Computed values

compound & space group & method & remark & formation energy per atom [eV per atom] \\
\hline
Pt3PdS8 & R-3m & HSE06+D3(BJ) & doubtful: it includes the strain energy of another functional's geometry & -0.43 \\
Ti3GeN2 & P63/mmc & MS0 & doubtful: it includes the strain energy of another functional's geometry & -1.44 \\
PtIn3 & I4/mmm & vdW-DF-cx & - & -0.02 \\
Fe2PtNi4 & Imm2 & BEEF-vdW & doubtful: it includes the strain energy of another functional's geometry & -0.04 \\